Calculated properties

The reaction C5H9O2* + H2 → tBuCOOH + H* at a full inhibitor layer of pivalic acid (bound by tBuCOOH → C5H9O2* + ½ H2; 3.8 per nm²) on clean Ru(0001) (supercell area 1.57 nm², p$_{gas}$ = 10 Pa) was studied in transition-state theory on rev-vdW-DF2//r2SCAN+rVV10 (remark: r2SCAN+rVV10 missed its lab check on layers' densities and losses; a bond of the adsorbed molecule is much longer than in the gas), where its E$_{a}$(from adsorbed state, 250 °C) in the Arrhenius rate law equals 0.60 eV and its log10 of the surface reaction rate constant relative to the adsorbed state, k in s⁻¹, T = 250 °C equals 7.0.
Within RPBE//r2SCAN+rVV10, the reaction C6H9* + H2 → BuCCH + H* at a full inhibitor layer of 1-hexyne (bound by BuCCH → C6H9* + ½ H2; 6.1 per nm²) on clean Cu(111) (cell footprint 1.48 nm²) (remark: r2SCAN+rVV10 missed its lab check on layers' densities and losses; a higher saddle may lie on the way; a lower path may exist) is found to have a transition-state level, with the zero of energy at the separated reactants of 1.66 eV and a maximum activation energy from any minimum along the reaction path of 0.93 eV.
Within rev-vdW-DF2//r2SCAN+rVV10, the reaction [C6H6N]* + HfCp2Cl2 → Cl* + [C6H6N]Hf(C5H5)2Cl* (HfCp2Cl2 = dichlorobis(cyclopentadienyl)hafnium) at a full inhibitor layer of aniline (bound by aniline → C6H6N* + ½ H2; 2.7 per nm²), less one molecule per cell, on clean W(110) (cell footprint 1.48 nm²) (remark: not checked against measurements; from a constrained structure, not a true saddle) is found to have a transition-state level, with the zero of energy at the separated reactants of 0.40 eV and an E$_{TS}$ − E$_{IS}$, with the adsorbed state as initial state (IS) of 1.63 eV.
The reaction C5H13O2Si* + H2O → C5H14O3Si + H* at a full inhibitor layer of trimethoxy(propyl)silane (bound by Si(nPr)(OMe)3 → SiC5H13O2* + CH3O*; 1.7 per nm²) on bare TiN(100) (1.78 nm² cell) was studied in RPBE//r2SCAN+rVV10 (remark: r2SCAN+rVV10 missed its lab check on layers' densities and losses; its electronic state is in doubt; other bonds change too), where its ΔE$_{r}$ for forming the adsorbed products from the non-interacting reactants equals -0.16 eV and its by-product desorption energy equals -1.32 eV.
Within transition-state theory on r2SCAN+rVV10, the reaction O-H* + HfCl4 → O-HfCl3* + HCl at a full inhibitor layer of (dimethylamino)dimethyl(3,3,3-trifluoropropyl)silane (bound by SiMe2(C2H4CF3)(NMe2) + H* → SiC5H10F3* + C2H7N; 2.1 per nm²), less one molecule per cell, on amorphous SiO$_{2}$ with 4.1×10¹⁴ OH/cm² (supercell area 1.45 nm², p$_{gas}$ = 10 Pa) (remark: not checked against measurements; one patch of a glass that a learned potential made; the slab has a lower form; with estimated vibrations) is found to have a log10 k in s⁻¹ for the product desorption step at 250 °C of 12.3 and a log10 of the reaction probability at 250 °C of -1.6.
Tricarbonyl(trimethylenemethane)ruthenium adsorbed on a full inhibitor layer of butanethiol (bound by BuSH → C4H9S* + H*; 2.5 per nm²) on clean TiC(100) surface (cell footprint 1.21 nm²) was studied in rev-vdW-DF2//r2SCAN+rVV10 (remark: not checked against measurements), where its molecular ΔE$_{ads}$ (negative for binding) equals -0.52 eV.
Within r2SCAN+rVV10, the reaction Mo(CO)6 → Mo(CO)5* + CO* at a full inhibitor layer of acetic acid (bound by AcOH → C2H3O* + O* + ½ H2; 3.9 per nm²) on bare Mo(110) (1.54 nm² cell) (remark: not checked against measurements; from a constrained structure, not a true saddle; other bonds change too) is found to have a transition-state level, with the zero of energy at the separated reactants of 0.52 eV, an E$_{TS}$ − E$_{IS}$, with the adsorbed state as initial state (IS) of 1.10 eV and an E$_{TS}$(inhibited) − E$_{TS}$(uninhibited), each at its best site of 5.83 eV.
The reaction Ru(acac)2* + H2 → RuH(acac)* + Hacac on amorphous Ta2O5 with 4.7 OH per nm², carrying the product of O-H* + Ru(acac)3 → O-Ru(acac)2* + Hacac (supercell area 1.27 nm², p$_{gas}$ = 10 Pa) was studied in transition-state theory on rev-vdW-DF2//r2SCAN+rVV10 (remark: not checked against measurements; a higher saddle may lie on the way; an unconfirmed saddle; from a constrained structure, not a true saddle; one patch of a glass that a learned potential made; the slab has a lower form), where its E$_{a}$(from adsorbed state, 250 °C) in the Arrhenius rate law equals 1.32 eV and its log10 of the surface reaction rate constant relative to the adsorbed state, k in s⁻¹, T = 250 °C equals -0.1.
Within transition-state theory on optB88-vdW//r2SCAN+rVV10, the reaction Si-H* + MoOCl4 → Si-(MoOCl4·H)* on Si(100) (2×1) reconstructed surface with every dimer atom capped by one H (supercell area 1.18 nm², p$_{gas}$ = 10 Pa) (remark: r2SCAN+rVV10 missed its lab check on sticking probabilities; a higher saddle may lie on the way; an electron probably moves on adsorption; the product can fall back, so it assumes a further step that takes 1 s; with estimated vibrations) is found to have a log10 of the net turnover frequency in s⁻¹ at 150 °C, neglecting competing reactions of -6.3, a log10 of the net turnover frequency in s⁻¹ at 250 °C, neglecting competing reactions of -7.5, a log10 of the net turnover frequency in s⁻¹ at 350 °C, neglecting competing reactions of -8.3 and a log10 of the net turnover frequency in s⁻¹ at 450 °C, neglecting competing reactions of -8.8.
The reaction [C4H9S]* + InMe3 → Me* + [C4H9S]InMe2 (InMe3 = trimethylindium) at a full inhibitor layer of butanethiol (bound by BuSH + OH* → C4H9S* + H2O; 3.3 per nm²) on amorphous HfO$_{2}$ with 6.7×10¹⁴ OH/cm² (cell footprint 1.19 nm²) was studied in r2SCAN+rVV10 (remark: not checked against measurements; from a constrained structure, not a true saddle; one patch of a glass that a learned potential made; the products lie above the transition state), where its transition-state level, with the zero of energy at the separated reactants equals -0.14 eV.
The reaction [C6H5O]* + MoCl5 → Cl* + [C6H5O]MoCl4 at a full inhibitor layer of phenol (bound by phenol → C6H5O* + H*; 1.7 per nm²), less one molecule per cell, on amorphous Si3N4 with 4.3 NH2 and 4.3 NH per nm² (1.16 nm² cell) was studied in HSE06-D3(BJ)//r2SCAN+rVV10 (remark: not checked against measurements; from a constrained structure, not a true saddle; its edge-sharing tetrahedra may be unusually reactive; its electronic state is in doubt; one patch of a glass that a learned potential made; the slab has a lower form), where its E$_{TS}$ − E$_{IS}$, with the adsorbed state as initial state (IS) equals 2.60 eV.
MoCl5 adsorbed on a full inhibitor layer of acetylacetone (enol) (bound by Hacac + OH* → C5H7O2* + H2O; 2.5 per nm²) on disordered RuO2 layer on Ru(0001), with 3.8 OH per nm² (a model of ruthenium's native oxide) (1.57 nm² cell) was studied in optB88-vdW//r2SCAN+rVV10 (remark: not checked against measurements; includes a rearrangement of the surface; its electronic state is in doubt; one patch of a glass that a learned potential made), where its molecular ΔE$_{ads}$ (negative for binding) equals -1.84 eV.